DFT results

When Si_Ge-Al_Ge in alpha-quartz GeO2 (P3_121) (charge 0, spin 1/2, about C1 symmetry, nucleus: Si with 4 O at 1.60 to 1.63 Å, part of the defect, 3.48 Å from the atom with the most spin) is calculated with PBEsol on HSE06 geometries (remark: HSE06, which gave the structure, may spread the hole too far; the isotropic part lacks core polarization), the isotropic ²⁹Si hyperfine parameter A_iso is 3.64 MHz and the silicon-29 dipolar hyperfine coupling constant (A∥ − A_iso)/2 is -0.31 MHz.

When the reaction HfH(cyclo[CCHCHCHCH])(Cp)* → Hf(cyclo[CCHCHCHCH])(Cp)* + H* on Hf/N-terminated HfN(100) is calculated with rev-vdW-DF2 (remark: this method missed its lab check), the intrinsic activation energy of the surface step, from the adsorbed reactant is 1.23 eV.

When one Xe atom in amorphous Si40C44H60 (SiC:H, [H] = 42 at.%) (at one cell's bottleneck, in a ring of 9 Si and 9 C atoms, centred 1.31 Å from the nearest atom of the undisturbed glass, closest contact Xe to H 2.27 Å) is calculated with r²SCAN+rVV10 (remark: the glass is a bond-switching model), the jump length across the barrier is 4.8 Å, the largest net host-atom displacement for the hop across the barrier is 2.9 Å, the energy barrier for that single jump from its higher-energy side at coarser settings is 2.14 eV and the saddle-point energy of that single hop relative to its lower-energy endpoint (lower-precision settings) is 2.77 eV.

When the reaction AlMe2Cl → AlMeCl* + Me* (dissociative adsorption) on bare (-111) surface of monoclinic HfO2 (computational cell spanning 1.31 nm^2) is calculated with HSE06-D3(BJ)//r²SCAN+rVV10 (remark: other bonds change too), the theoretical thin-slab Eg at the TS including surface states is 4.59 eV and the theoretical thin-slab band gap including surface states with the products adsorbed is 4.25 eV.

When the C_Al defect in corundum (Al2O3) (spin-polarized, total moment 1 μB at charge state -2 and 2 μB at charge state -3) is calculated with HISS (remark: one charge is never the lowest (negative U); the spin is unsure; such barriers missed their lab check, and real ones can be far lower), the classical electron trapping barrier from configuration-coordinate potential energy curves, defect charge -2 before capture is 0.21 eV and the Marcus electron-capture barrier, q = -2 is 0.14 eV.

When an O atom (bonded to 2 In and 1 Ga; 3.26 Å from the defect) at interstitial H (charge +1; as a hydroxyl; nearest metals In at 2.5 Å, In at 2.7 Å, In at 2.9 Å, In at 3.2 Å and In at 3.3 Å) in amorphous In-Ga oxide (In:Ga = 3:1) is calculated with r²SCAN (remark: not checked against measurements; a learned potential made the glass; without the cell's charged background, about 0.2 eV higher per unit of positive charge; with the core hole its sign may differ), the initial-state O 1s binding energy relative to the average for oxygen in the defect-free film is 0.11 eV and the initial-state O 1s core-level binding energy shift relative to the same atom in the defect-free structure is 0.01 eV.

We ran RPBE on r²SCAN geometries on Ta on Ir's site in IrAl (Pm-3m) and found that its local magnetic moment on Ta is 0.56 Bohr magnetons.

When the recoil ejection of O from the surface of initially bare Al(111), then modified (added O: 4.8 per nm²) (kick along the outward normal to the O atom, which has 3 O-Al bonds to the surface and lies 0.01 Å below the highest atom, 0.83 nm² cell at 0 K) is calculated with r²SCAN (remark: this method missed its lab check on differences between elements' cohesive energies), the neutral O removal energy at frozen geometry is 7.83 eV.